DFT results

Calculations on Al4 Ir1 La1 Si2 in P4/mmm with GGA-PBE yield a mean atomic volume of 18.5 Å^3/atom.
Calculations on LiMn2Sb2 in P-4m2 with r²SCAN yield a mean atomic volume of 25.8 Å^3/atom.
With HSE, we obtain for Be2Al2O5 in C2/m a net magnetic moment μ of 0.00 μB/atom.
With r²SCAN, we obtain for Ca1 Cd1 Sn1 in F-43m a mean atomic volume of 29.4 Å^3/atom.
Calculations on Ta7Ge in Im-3m with GGA-PBE yield a ΔHf of -0.06 eV atom⁻¹.
With r2SCAN+U, we obtain for Y2CuTiO6 in P21/c a ΔHf of -3.16 eV atom⁻¹.
With r²SCAN, we obtain for PdPtAu in Pmma a largest atomic magnetic moment of 0.29 Bohr magnetons, a magnetisation μ0M of 0.10 T, a magnitude of the spin polarization at the Fermi level of 20 % and an energy advantage of parallel spin alignment over the best alternative arrangement of 0.0 meV per magnetic atom.
Calculations on H6 I2 N2 Ni1 in C2/m with r2SCAN+rVV10 yield a largest atomic magnetic moment of 1.35 Bohr magnetons, a magnetisation μ0M of 0.00 T and an energy advantage of parallel spin alignment over the best alternative arrangement of -223.6 meV per magnetic atom.
Calculations on L21 Ru2FeSi with GGA-PBE yield a largest atomic magnetic moment of 2.96 Bohr magnetons, a magnetisation μ0M of 0.88 T, a magnitude of the spin polarization at the Fermi level of 70 % and an energy advantage of parallel spin alignment over the best alternative arrangement of 51 meV per magnetic atom. Measurements on it find an ordered moment of 3.7 μB (Heusler, L21/B2, for Fe, 4.2 K).
Calculations on Au1 F3 La2 O2 in P-3m1 with HSE yield a computed bandgap of 4.11 eV.
Calculations on Cl5 O4 Re2 in P1 with r2SCAN+rVV10 (remark: the magnetic order is undecided) yield a net magnetic moment μ of 0.09 μB/atom.
Calculations on RbKNaTe3 in Amm2 with r2SCAN+rVV10 yield a mean atomic volume of 40.1 Å^3/atom.